DFT results

At the HSE level, PbCdSTe (space group R3m) (at p = 1 GPa) shows a computed lowest direct bandgap of 1.164 eV.
At the rVV10 level, C8H8OS2 (space group P-1) (remark: doubtful) shows a reciprocal of the direction-averaged inverse hole effective mass of 5.816 mₑ.
At the HSE level, SnMoS$_4$ (space group Cm) shows a computed band gap E$_g$ of 0.00 eV.
At the GGA-PBEsol level, CrCoF$_6$ (space group R-3) shows a magnetic moment per atom of 0.12 μB per atom.
At the rVV10 level, CGa$_4$Cl$_6$O (space group R3m) (remark: without LO-TO splitting) shows a highest optical phonon frequency at Γ of 2115 cm^-1.
According to MACE-MPA-0 (machine-learned potential), LaBiAl$_2$O$_6$ (space group P-3m1) (remark: without LO-TO splitting) has a highest optical phonon frequency at Γ of 810 cm^-1.
According to vdW-DF-cx, Mg$_2$CdZnTe$_4$ (space group Cm) has a reciprocal of the direction-averaged inverse hole effective mass of 0.279 mₑ.
According to GGA-PBEsol, PbHfO3 (space group P4mm) has a CBM effective mass of 0.31 mₑ.
According to MGGAC, Mn$_4$GaIn (space group Cmmm) has a near-Fermi-level density of states (DOS, window half-width ≈ 0.2 eV) of 0.980 states/eV per atom.
According to GGA-PBEsol, PbGe$_2$S$_3$ (space group P2$_1$/m) has an E$_{form}$ of -0.28 eV atom⁻¹.
According to HSE, SnPt$_2$S$_2$Se$_4$ (space group P3m1) (remark: doubtful: it includes the strain energy of another functional's geometry) has an E$_{form}$ of -0.43 eV atom⁻¹.
At the TPSS level, GeSb$_2$Se$_2$Te$_2$ (space group R-3m) (at p = 1 GPa) shows a near-Fermi-level density of states (DOS, window half-width ≈ 0.2 eV) of 0.465 states/eV per atom.
According to HSE06+D3(BJ), Zr$_3$SnSe$_6$Te$_2$ (space group P1) (at p = 3 GPa) has a computed band gap E$_g$ of 0.00 eV.
According to SevenNet-l3i5 (machine-learned potential), Ti$_4$PbSb (space group P-6m2) has a wavenumber of the lowest-lying optical phonon at the Brillouin zone centre (negative if imaginary) of -69.73 cm^-1.
According to r2SCAN+rVV10, SnReS4 (space group C2/m) has an E$_{form}$ of -0.45 eV atom⁻¹.
At the PET-OMat-S (machine-learned potential) level, Ag$_7$Ni$_2$ (space group Fmmm) shows a wavenumber of the lowest-lying optical phonon at the Brillouin zone centre (negative if imaginary) of 71.04 cm^-1.